Simulation summary

Task: estimate the PBEsol at r2SCAN's lattice result for a nearest-neighbor N_Si–C_Si pair in diamond cubic silicon (charge 0, C3v symmetry, local vibrational mode: the highest of 2, 2-fold degenerate).
Answer: harmonic frequency calculated in the 64-atom host supercell with one k-point 765 1/cm

Task: estimate the DFT (r2SCAN) result for a nearest-neighbor Hf_Si–C_Si pair in α-quartz silica (charge +1, C1 symmetry, local vibrational mode: the 2nd highest of 2) (remark: its lab check passed, but had no case like this).
Answer: harmonic wavenumber 1466 1/cm and ω_harm (¹²C → ¹³C at the defect's C) 1427 1/cm

Task: estimate the r2SCAN+rVV10 result for the band of the twist of SiH2 bonded to I and N (mixed with the bend of NH bonded to two Si; skeletal bend at SiH2 bonded to I and N; one mode per cell) at the reacting site after the step N-H* + SiH2I2 → N-SiH2I* + HI on β-Si3N4(0001) with 6.0 NH2/nm² and 6.0 NH/nm² (1.5 nm² surface cell) (remark: such values missed their lab check in r2SCAN+rVV10; the product may have lower forms).
Answer: harmonic wavenumber 811 1/cm